First-principles data

[MACE-MPA-0 (machine-learned potential)] Y3NbO7 (Cmcm): lowest Γ-point phonon frequency excluding acoustic modes (imaginary reported as negative) = -101.6 cm⁻¹
[DFT-PBEsol] ordered Cd0.5Hg0.5S0.25Se0.75 (P3m1): lowest Γ-point phonon frequency excluding acoustic modes (imaginary reported as negative) = 20.17 cm⁻¹
[PET-MAD-S 1.6+D3(BJ) (machine-learned potential)] SrPbV2O8 (P-3): lowest Γ-point phonon frequency excluding acoustic modes (imaginary reported as negative) = -47.80 cm⁻¹
[PET-OMat-S (machine-learned potential)] PtCuAl2 (Cmme): lowest Γ-point phonon frequency excluding acoustic modes (imaginary reported as negative) = 65.38 cm⁻¹
[DFT-r2SCAN] Ir2HgGa (Fm-3m): lowest Γ-point phonon frequency excluding acoustic modes (imaginary reported as negative) = 102.1 cm⁻¹
[DFT-HSE06] In3S4 (C2/m): lowest Γ-point phonon frequency excluding acoustic modes (imaginary reported as negative) = 58.47 cm⁻¹
[MACE-MPA-0 (machine-learned potential)] Sc3GaO (Pm-3m): lowest Γ-point phonon frequency excluding acoustic modes (imaginary reported as negative) = 141.7 cm⁻¹
[DFT-PBEsol] GdPdGa (P-62m): lowest Γ-point phonon frequency excluding acoustic modes (imaginary reported as negative) = 78.25 cm⁻¹
[GFN1-xTB (tight binding)] MoTi4N5 (I4/mmm): lowest Γ-point phonon frequency excluding acoustic modes (imaginary reported as negative) = -143.8 cm⁻¹
[MACE-MPA-0 (machine-learned potential)] HfZrGe2O8 (C2/m): lowest Γ-point phonon frequency excluding acoustic modes (imaginary reported as negative) = 64.52 cm⁻¹
[r²SCAN+D3(BJ)] COS (R3m), 3 GPa: lowest Γ-point phonon frequency excluding acoustic modes (imaginary reported as negative) = 157.3 cm⁻¹
[PET-OMat-S (machine-learned potential)] CsKZnPb (Ama2): lowest Γ-point phonon frequency excluding acoustic modes (imaginary reported as negative) = 28.06 cm⁻¹
[DFT-PBEsol] Y6O3N2 (C2/m): lowest Γ-point phonon frequency excluding acoustic modes (imaginary reported as negative) = 146.8 cm⁻¹
[DFT-PBEsol] Bi2Sb4O8BrCl (I4/mmm): lowest Γ-point phonon frequency excluding acoustic modes (imaginary reported as negative) = 51.56 cm⁻¹, mean electronic dielectric constant ε_∞ = 7.352, directionally averaged long-wavelength refractive index = 2.712
[PET-OMat-S (machine-learned potential)] IrCo3Ag3Cu (P-4m2): lowest Γ-point phonon frequency excluding acoustic modes (imaginary reported as negative) = 75.20 cm⁻¹
[PET-OMat-S (machine-learned potential)] Zr3Ti3Sn2Ge (P-62m): lowest Γ-point phonon frequency excluding acoustic modes (imaginary reported as negative) = 105.4 cm⁻¹
[MACE-MPA-0 (machine-learned potential)] Ti3Mg (Pm-3m): lowest Γ-point phonon frequency excluding acoustic modes (imaginary reported as negative) = 103.6 cm⁻¹
[PET-OMat-S (machine-learned potential)] Bi2SbS4 (Imma): lowest Γ-point phonon frequency excluding acoustic modes (imaginary reported as negative) = -157.3 cm⁻¹
[PET-OMat-S (machine-learned potential)] Al6AsSb5 (Pmm2): lowest Γ-point phonon frequency excluding acoustic modes (imaginary reported as negative) = 48.46 cm⁻¹
[rVV10] C22H4F8O2 (P-1), 2 GPa: lowest Γ-point phonon frequency excluding acoustic modes (imaginary reported as negative) = 46.20 cm⁻¹
[PET-OMat-S (machine-learned potential)] SrCoCu4 (P-6m2): lowest Γ-point phonon frequency excluding acoustic modes (imaginary reported as negative) = 91.07 cm⁻¹
[MACE-MPA-0 (machine-learned potential)] Fe4Sb5O13 (P-1) (remark: not the ground state): lowest Γ-point phonon frequency excluding acoustic modes (imaginary reported as negative) = 50.34 cm⁻¹
[MACE-MPA-0 (machine-learned potential)] MgPt2 (Fd-3m): lowest Γ-point phonon frequency excluding acoustic modes (imaginary reported as negative) = -32.90 cm⁻¹
[rev-vdW-DF2] Ca2PbI6 (P-31m): lowest Γ-point phonon frequency excluding acoustic modes (imaginary reported as negative) = 23.91 cm⁻¹
[DFT-PBEsol] RbGeCl3 (Pmn21): lowest Γ-point phonon frequency excluding acoustic modes (imaginary reported as negative) = -73.08 cm⁻¹
[PET-OMAD-S (machine-learned potential)] Mg2RuAl (P63/mmc): lowest Γ-point phonon frequency excluding acoustic modes (imaginary reported as negative) = 94.85 cm⁻¹
[MACE-MPA-0 (machine-learned potential)] Sr2Al2O5 (Immm): lowest Γ-point phonon frequency excluding acoustic modes (imaginary reported as negative) = -58.37 cm⁻¹
[WC] Au2HgSiSe4 (I-42m): lowest Γ-point phonon frequency excluding acoustic modes (imaginary reported as negative) = -39.00 cm⁻¹
[MACE-MPA-0 (machine-learned potential)] cubic CsSnCl3 (Pm-3m): lowest Γ-point phonon frequency excluding acoustic modes (imaginary reported as negative) = -58.36 cm⁻¹
[PET-OMat-S (machine-learned potential)] Pt2Ni3CuAl6 (Amm2): lowest Γ-point phonon frequency excluding acoustic modes (imaginary reported as negative) = 52.89 cm⁻¹
[HSE06+D3(BJ)] C2H12F6N6Ti (C2/m), 2 GPa: lowest Γ-point phonon frequency excluding acoustic modes (imaginary reported as negative) = 58.46 cm⁻¹
[MACE-MPA-0 (machine-learned potential)] Pb5MgSe3Te3 (P3m1): lowest Γ-point phonon frequency excluding acoustic modes (imaginary reported as negative) = 23.87 cm⁻¹